Simulation summary

## HfSnS₃Se [P3m1], phosphorus incorporated on the sulfur sublattice (P(S)) (site 4 of 6), substitution level 1/18
r2SCAN+D3(BJ) results
calculated width of the largest electronic gap close to EF: 0.580 eV
calculated energy separation between the highest filled and lowest empty states: 0.387 eV

## ZrSe₂Br₂ [P1̄], neutral selenium self-interstitial (Seᵢ), supercell size: 30 atoms
DD-r2SCANH results
calculated width of the largest electronic gap close to EF: 2.312 eV
calculated energy separation between the highest filled and lowest empty states: 2.312 eV